Cu8Ru (I4/mmm) / MACE-MPA-0 (machine-learned potential) / C44: 88.76 GPa / Poisson's ratio (Voigt–Reuss–Hill average): 0.339 / longitudinal sound speed in the polycrystalline material: 4.847 km/s / vt (polycrystal): 2.394 km/s / θD from elastic constants: 346.6 K
CsKZn2Sb2 (P-3m1, No. 164) / PET-OMat-S (machine-learned potential) (remark: without LO-TO splitting) / maximum zone-center phonon frequency (no LO-TO splitting): 187 cm⁻¹